DFT results

* BaIrAs3 in I4mm, neutral barium vacancy (V_Ba), barium-rich environment: DFT (r2SCAN) defect formation energy 2.88 eV
* GdRh3 in R-3m, neutral rhodium vacancy (V_Rh), rhodium-rich environment: DFT (r2SCAN) defect formation energy 1.11 eV
* ZnBeS2 in Pmc21, neutral zinc vacancy (V_Zn), zinc-rich environment: DFT (r2SCAN) defect formation energy 4.53 eV
* Ti25Mo5N29 in P4/m, neutral nitrogen vacancy (V_N), nitrogen-rich environment: DFT (r2SCAN) defect formation energy 0.86 eV
* Sr2HoOsO6 in I4/m, neutral oxygen vacancy (V_O), oxygen-rich environment: DFT (r2SCAN) defect formation energy 5.24 eV
* Sr12Ca4BiAs3Te10 in R-3m, neutral tellurium vacancy (V_Te), tellurium-rich environment: r2SCAN+rVV10 defect formation energy 4.61 eV
* KSr15Ir8Ta8O48 in P1, neutral oxygen vacancy (V_O), oxygen-rich environment: DFT (r2SCAN) defect formation energy 4.38 eV
* Zn4Be12Se15 in I-43m, neutral zinc vacancy (V_Zn), zinc-rich environment: r2SCAN+rVV10 defect formation energy 2.06 eV